DFT results

intergranular diffusion of Ni_i along the (111)[1-10] symmetric tilt CSL boundary (Σ = 3) in the CsCl-type phase of NiAl / RPBE (remark: not checked against measurements) / segregation energy from the same defect in bulk NiAl (negative if bound) -3.30 eV